We ran r2SCAN on tetragonal YZrSn (space group I4/mmm, #139) and found that its magnetic moment is 0.51 μB per atom. We ran r2SCAN on orthorhombic aluminium molybdate and found that its magnetic moment is 0.00 μB per atom. When calciotantite (CaTa4O11) is calculated with r2SCAN, the magnetic moment is 0.00 μB per atom. We ran r2SCAN on orthorhombic Y2Ge (space group Pnma, #62) and found that its magnetic moment is 0.62 μB per atom. We ran vdW-DF-cx on rhombohedral Sb2SiTe4 (space group R-3m, #166) and found that its magnetic moment is 0.00 μB per atom. We ran r2SCAN on Ti(CO3)2 (space group Pa-3) and found that its magnetic moment is 0.00 μB per atom. We ran HSE06+D3 on wurtzite aluminium arsenide (space group P63mc, #186) and found that its magnetic moment is 0.00 μB per atom. When trigonal Ge2Te3 (space group P-31m, #162) is calculated with vdW-DF-cx, the magnetic moment is 0.00 μB per atom. We ran r²SCAN+rVV10 on tetragonal InGaBi2 (space group P-4m2, #115) and found that its magnetic moment is 0.00 μB per atom. When grossular (Ca3Al2Si3O12) is calculated with r2SCAN, the magnetic moment is 0.00 μB per atom. We ran r2SCAN on orthorhombic La3BiO6 (space group Cmcm, #63) and found that its magnetic moment is 0.00 μB per atom. We ran r²SCAN+rVV10 on tetragonal CaSn4Te5 (space group I4/mmm, #139) and found that its magnetic moment is 0.00 μB per atom. We ran r²SCAN+rVV10 on hexagonal Cs6ReAs4 (space group P63mc, #186) (remark: the magnetic order is undecided) and found that its magnetic moment is 0.05 μB per atom. When monoclinic Cs3BS3 (space group P21/c, #14) is calculated with r2SCAN, the magnetic moment is 0.00 μB per atom. We ran r2SCAN on orthorhombic Nb13Pd3 (space group Amm2, #38) and found that its magnetic moment is 0.00 μB per atom. When monoclinic bismuth disulfide (space group C2/m, #12) is calculated with r²SCAN+rVV10, the magnetic moment is 0.00 μB per atom.